Calculated properties

- BSe (space group #164): HSE06+D3 calculated smallest direct gap 4.166 eV, hole mass (harmonic mean over directions) 0.626 m_e
- D019 AlNi3: r²SCAN lattice constant a 5.010 Å, lattice constant c 4.040 Å
- ordered ZnS0.5Se0.25Te0.25 (space group #156), neutral Te vacancy defect (Vac_Te) (site 1 of 2), 48-atom supercell, elemental reference states: PBEsol formation energy 1.89 eV
- Y4Sb3S (space group #65), neutral Y self-interstitial (Y_i), 32-atom host supercell: vdW-DF2 density of states within about 0.4 eV of the Fermi level 0.395 states/eV per atom
- Ag15Pt (space group #187), neutral Ag vacancy defect (Vac_Ag) (site 1 of 5), supercell size: 32 atoms, chemical potential limit: Ag-rich: PET-MAD-S 1.6 (machine-learned potential) formation energy 0.81 eV
- Al2CuSe4 (space group #111), Sb replacing Se (Sb_Se), 1 in every 16 substituted: r2SCAN-L density of states within about 0.4 eV of the Fermi level 0.494 states/eV per atom
- Ga2GeO5 (space group Pnnm), Nb substituting for Ge, 1 in 4: r²SCAN lattice constant a 8.132 Å, lattice constant b 8.437 Å, lattice constant c 5.880 Å, mean distance from the doped site to its 4 nearest neighbours 1.922 Å, change in volume per atom 2.620 %
- Mn2As2O7 (space group #12), (110) surface, slab thickness = 5.2 Å: r2SCAN+rVV10 (remark: not the ground state; doubtful: the result may have an error that comes from the set-up or the analysis) largest spin moment on one atom 4.291 μB
- TiSi2C3 (space group #156): PET-MAD-S 1.6+D3(BJ) (machine-learned potential) lowest optical phonon at the zone centre (negative if imaginary) 158.4 cm⁻¹
- Pd6BaGe4 (space group #187), neutral Ge vacancy defect (Vac_Ge) (10-fold site), 33-atom supercell, elemental reference states: PBEsol formation energy 1.56 eV
- Mo3W4 (space group #12): PBEsol density of states within about 0.2 eV of the Fermi level 0.519 states/eV per atom
- NiHfSc (space group #62): HSE06 density of states within about 0.4 eV of the Fermi level 0.456 states/eV per atom